Calculated properties

1. a-SiO2 with F coverage of 4.1 nm⁻², C atom (in CH3; bonded to 3 H, and to Si of the surface) of reacted AlMe3 (split into C2H6Al (on F and O) and CH3 (on Si)), adsorbed at an areal density of 0.69/nm²: r²SCAN on r²SCAN+rVV10 geometries (remark: one small patch, and a learned potential made the glass; the surface is metastable, as it has a lower form; other products may be lower) Bader effective charge of carbon in the ground state -0.72 e, q_Bader(C) with the core hole (hole charge included) -1.42 e, extra electrons in the adsorbate's Bader volumes with the core hole relative to the ground state (overestimate of charge transfer) 0.21